DFT results

Task: estimate the PBEsol+D3 result for a sheet of ordered In0.5Ga0.5S.
Answer: electron band mass 0.21 m_e

Task: estimate the DFT (r2SCAN) result for AlIr(11-20) surface (R-3m) (d_slab = 4.2 Å) (remark: doubtful).
Answer: density of states N(E) averaged over approximately EF ± 0.2 eV 1.011 states/eV per atom

Task: estimate the DFT-PBE result for La2PN (P4/mmm).
Answer: energy relative to the composition-weighted average of LaN and LaP in their Fm-3m forms 268.7 meV per atom

Task: estimate the DFT-PBEsol result for Co2NiSi6(100) surface (I4/mmm) (d_slab = 5.6 Å).
Answer: total DOS at the Fermi energy 0.422 states/eV per atom

Task: estimate the DFT-PBEsol result for Mn2FeCo2Ni7 (Pm).
Answer: density of states N(E) averaged over approximately EF ± 0.4 eV 1.125 states/eV per atom, near-EF spin polarization 3.63 %, highest spin magnetic moment among all atomic sites 2.818 μ_B and energy relative to the composition-weighted average of Mn3Co2Ni7 and Fe3Co2Ni7 in their P2/m forms 1.353 meV per atom

Task: estimate the WC result for O at the N position (site 2 of 2) in Ti5CN4 (R-3m) (25% O doping).
Answer: density of states N(E) averaged over approximately EF ± 0.4 eV 0.451 states/eV per atom

Task: estimate the DFT (r2SCAN) result for Fe3CoPtNi(010) surface (Amm2) (d_slab = 7.4 Å) (remark: doubtful: it includes the strain energy of another functional's geometry).
Answer: surface energy per unit area 2.40 J/m2

Q: What does DFT (r2SCAN) give for Al4AsN3 (Pm-3m)?
A: The atomic volume is 10.9 Å³/atom.

Q: What does DFT-PBEsol give for CuTaS3(001) surface (Pnma) (d_slab = 17.5 Å)?
A: The ionization potential is 5.53 eV.

Task: estimate the DFT (LDA) result for a (110) film of CdSe (~8 Å thick).
Answer: density of states N(E) averaged over approximately EF ± 0.2 eV 0.093 states/eV per atom

Q: What does PBE+D3(BJ) give for Mg2ZnO3(001) surface (Immm) (d_slab = 13.6 Å)?
A: The electron affinity (EA) is 2.95 eV.

Q: What does DFT-PBE give for ferroelectric LiTaO3(11-20) surface (d_slab = 10.3 Å) (remark: doubtful: it includes the strain energy of another functional's geometry)?
A: The surface energy per unit area is 1.13 J/m2.

Task: estimate the DFT-PBE result for Sc4YN5(100) surface (C2/m) (d_slab = 14.1 Å).
Answer: ionization potential 3.81 eV

Q: What does DFT-PBEsol give for SrH2(111) surface (Fm-3m) (d_slab = 16.9 Å)?
A: The calculated band gap is 0.98 eV.

As measured, CdS (F-43m) has a band gap of 2.42 eV (sphalerite, 298 K).
Q: What does hybrid DFT (HSE06) give for zinc-blende CdS?
A: The calculated direct gap Eg,dir is 2.213 eV.

Q: What does GFN1-xTB (tight binding) give for a substitutional N impurity in rhombohedral graphite (C) (biaxial ε∥ = -0.75% on (0001), doping level 1/32)?
A: The calculated E_gap (HOMO-LUMO) is 0.000 eV.

Task: estimate the DFT-PBEsol result for C49 TiSi2 (Cmcm).
Answer: density of states N(E) averaged over approximately EF ± 0.4 eV 0.284 states/eV per atom

Q: What does HSE06@PBE give for GaAl2PAs2 (I-4m2)?
A: The calculated band gap is 2.02 eV.

Task: estimate the RPBE result for KO4Br(001) surface (I41/a) (d_slab = 9.8 Å).
Answer: ionization potential 7.18 eV

Q: What does AM05 give for Ta2O5(010) surface (Cmmm) (d_slab = 19.7 Å)?
A: The ionization potential is 5.31 eV.

Task: estimate the SevenNet-0 (machine-learned potential) result for cementite-type Pd3P(010) surface (d_slab = 7.4 Å).
Answer: surface energy per unit area 0.96 J/m2

Experiment gives AlAs (F-43m) a longitudinal speed of sound of 5.7 km/s (approximate, derived from GaAs/AlAs superlattice line frequencies with elastic model, along growth axis, Raman folded acoustic phonons) and a Debye temperature of 417 K (sphalerite).
Q: What does DFT-PBEsol give for AlAs?
A: The aggregate compressional wave velocity VP is 5.816 km/s, the S-wave velocity of the polycrystalline material is 3.264 km/s and the Debye temperature derived from elastic moduli is 380.4 K.

Q: What does DFT-PBE give for Sn at the Al position (site 2 of 3) in TiNbAl6 (Cmmm) (4.17% Sn doping)?
A: The density of states N(E) averaged over approximately EF ± 0.4 eV is 0.302 states/eV per atom.

Task: estimate the r2SCAN+rVV10 result for ordered Zr0.2Ti0.8N (C2/m).
Answer: density of states N(E) averaged over approximately EF ± 0.4 eV 0.408 states/eV per atom

Q: What does DFT-PBE give for ordered Sn0.5Ge0.5O2 (Pnc2)?
A: The calculated largest energy gap near the Fermi level is 0.720 eV and the calculated E_gap (HOMO-LUMO) is 0.720 eV.

Q: What does PET-OMat-S+D3(BJ) (machine-learned potential) give for ScSbSe2Te (R3m)?
A: The second-order elastic constant C44 is 33.12 GPa and the Hill-averaged Poisson ratio is 0.237.

Q: What does DFT (LDA) give for a sheet of GeSe2?
A: The electron affinity (EA) is 4.07 eV.

Q: What does MACE-MPA-0 (machine-learned potential) give for Ga at the Zr position (next to 3 S and 3 Se) in ZrSSe (P1) (site fraction 1/12) (remark: doubtful: it includes the strain energy of another functional's geometry)?
A: The substitutional energy is 3.87 eV.

Q: What does PET-OMAD-S+D3(BJ) (machine-learned potential) give for In2GaSe2S (Cm)?
A: The atomic volume is 25.1 Å³/atom.

Task: estimate the DFT-PBE result for a neutral Mo vacancy in TaMoSe4 (P-6m2) (24-atom cell).
Answer: density of states N(E) averaged over approximately EF ± 0.4 eV 0.676 states/eV per atom

Q: What does DFT (r2SCAN) give for a neutral missing Rh atom in LaLuRh6B4 (P6/mmm) (supercell of 36 atoms)?
A: The density of states N(E) averaged over approximately EF ± 0.4 eV is 0.356 states/eV per atom.

Task: estimate the DFT (LDA) result for the (11-20) surface of Ga3P2As (P3m1) (5.8 Å film).
Answer: electron affinity (EA) 5.12 eV